DFT results

Ti2InC (space group P63/mmc) by MACE-MPA-0 (machine-learned potential) -> formation energy per atom -0.7 eV per atom
PtFe2 (space group Cmmm) by PBEsol+SOC -> electronic DOS in a window of about ±0.2 eV centered on the Fermi energy 1.026 states/eV per atom, largest local magnetic moment (spin contribution) 2.663 μ_B, maximum absolute m_orb over all atomic sites 0.079 μ_B
HP-Bi2O3, -1.6% (10-10) biaxial strain by r2SCANh+SOC -> calculated Eg 2.7 eV; vs measured: unstrained Bi2O3 (cubic): band gap 2.9 eV (300 K, approximate)
Mg2Zn2S3Te (space group Amm2) by HSE06 -> calculated direct band gap 1.996 eV